| crystal | system | functional | remark | result |
|---|---|---|---|---|
| amorphous InGaZnO4 of low density (5.24 g/cm³) | Ga atom (bonded to 4 O at 1.82 to 1.89 Å) (the 2nd highest in coupling of 3 such), defect-free, quenched sample 7 | HSE06 on r2SCAN geometries | such values missed their lab check; a learned potential made the glass | ⁷¹Ga quadrupolar coupling constant C_Q 20.1 MHz |
| non-crystalline In–Ga–Zn oxide with [In]:[Ga]:[Zn] = 1:1:4 | Ga atom (neighbours O at 1.79, 1.82 and 1.87 Å; H at 1.77 Å; nearest metal In at 3.18 Å; 1.77 Å from the defect) at an O vacancy holding two H (charge +2; as one H on metal and a hydroxyl; the missing O was bonded to 2 Ga and 1 Zn; nearest metals Ga at 1.8 Å, Zn at 1.9 Å, Ga at 2.0 Å, Ga at 3.2 Å and Ga at 3.4 Å) | DFT (r2SCAN) | such values missed their lab check; a learned potential made the glass | ⁷¹Ga quadrupolar coupling constant C_Q 22.6 MHz; η (EFG) 0.68 |
| amorphous In-Ga-Zn oxide (In:Ga:Zn = 1:1:2) | Ga atom (bonded to 4 O; 2.53 Å from the defect) at interstitial H (charge -1; as H on metal; nearest metals Zn at 1.7 Å, Zn at 1.7 Å, Ga at 2.5 Å, Zn at 3.0 Å and Ga at 3.2 Å) | HSE06 on r2SCAN geometries | such values missed their lab check; a learned potential made the glass; usually not the lowest form at this charge | ⁷¹Ga quadrupolar coupling constant C_Q -26.4 MHz |
| non-crystalline In–Ga–Zn oxide with [In]:[Ga]:[Zn] = 3:1:2 | Ga atom (bonded to 4 O; 3.17 Å from the defect) at an O vacancy holding two H (charge 0; as two H on metals; the missing O was bonded to 2 In, 1 Ga and 1 Zn; nearest metals In at 2.1 Å, In at 2.1 Å, Ga at 2.3 Å, Zn at 2.8 Å and Ga at 3.3 Å) | DFT (r2SCAN) | such values missed their lab check; a learned potential made the glass; includes a lasting rearrangement of the glass | ⁷¹Ga quadrupolar coupling constant C_Q -14.8 MHz; η (EFG) 0.83 |